DFT results

[r2SCAN+rVV10] Th2I5BrCl2 [P1]: net moment = 0.00 μB per atom
[r²SCAN] cubic IrBe intermetallic [Pm-3m, #221]: net moment = 0.00 μB per atom
[r2SCAN+rVV10] GaGe2As [R3m]: net moment = 0.00 μB per atom
[r²SCAN] cubic lithia [Fm-3m, #225]: net moment = 0.00 μB per atom
[r²SCAN] cubic rubidium tantalum telluride (Rb3TaTe4) [I-43m, #217]: net moment = 0.00 μB per atom
[r²SCAN] tetragonal potassium ruthenium phosphide (KRuP) [P4/nmm, #129]: net moment = 0.00 μB per atom
[GGA-PBE] monoclinic lanthanum manganese scandium oxide (La2MnScO6) [P21/c, #14]: net moment = 0.00 μB per atom
[HSE] orthorhombic sodium palladium oxide (Na2Pd3O4) [Immm, #71]: net moment = 0.00 μB per atom
[r2SCAN+rVV10] orthorhombic cobalt manganite [Imma, #74]: net moment = 0.71 μB per atom [measured: CoMn2O4 (spinel): saturation moment per atom 0.014 μB (4 K)]
[r²SCAN] tetragonal DyMo2Al4 intermetallic [I4/mmm, #139] (remark: 4f moments left out): net moment = 0.00 μB per atom
[r²SCAN] rhombohedral magnesium aluminum chromium oxide (Mg2AlCr3O8) [R-3m, #166]: net moment = 0.00 μB per atom
[r²SCAN] BeAl2GeO6 [P21]: net moment = 0.00 μB per atom
[r²SCAN] Ba3Mn2Ni4As6 [I4mm]: net moment = 0.00 μB per atom
[r²SCAN] tetragonal Be5GeO4N2 [P-4m2, #115]: net moment = 0.00 μB per atom
[r2SCAN+rVV10] trigonal actinium(III) sulfide [P-3m1, #164]: net moment = 0.00 μB per atom
[GGA-PBE] monoclinic Gd9O6N5 [P2/m, #10]: net moment = 0.35 μB per atom
[r²SCAN] Ni2MnRhO6 [R3]: net moment = 0.00 μB per atom
[r2SCAN+rVV10] hexagonal zinc hydroxide fluoride [P63mc, #186]: net moment = 0.00 μB per atom
[r2SCAN+rVV10] hexagonal lithium thallium telluride (LiTlTe) [P63/mmc, #194]: net moment = 0.00 μB per atom
[GGA-PBE] Li7Pb2 [P-3m1]: net moment = 0.00 μB per atom
[r²SCAN] orthorhombic hafnium indium nitride (Hf3InN) [Cmcm, #63]: net moment = 0.00 μB per atom
[r²SCAN] monoclinic AuNaTe2O8 [C2/m, #12]: net moment = 0.00 μB per atom
[r²SCAN] CoPd2Be3 [P4/mmm]: net moment = 0.00 μB per atom
[r²SCAN] rhombohedral Mo2Mn4InAl intermetallic [R-3m, #166]: net moment = 1.39 μB per atom
[r²SCAN] CeTh3O8 [I4/mmm]: net moment = 0.00 μB per atom
[r²SCAN] cubic CaCu4In intermetallic [F-43m, #216]: net moment = 0.00 μB per atom
[r2SCAN+U] La2CuTiO6 [P4/mmm]: net moment = 0.00 μB per atom
[vdW-DF3-opt2] alpha-ZrNI [Pmmn]: net moment = 0.00 μB per atom
[r²SCAN] monoclinic scandium nickel silicide (Sc2NiSi2) [C2/m, #12]: net moment = 0.13 μB per atom
[r²SCAN] Li3In3Sn2Si [Cc]: net moment = 0.00 μB per atom
[HSE] rhombohedral Sc2PdHgSn2 intermetallic [R3m, #160]: net moment = 0.00 μB per atom
[GGA-PBE] rhombohedral scandium hafnium oxide (Sc4Hf3O12) [R3, #146]: net moment = 0.00 μB per atom